{"formula": "Bi2Pd4Sb2Zr3", "sg": "I-42m", "xc": "DFT-r2SCAN", "energy separation between the two highest valence bands [eV]": 0.46}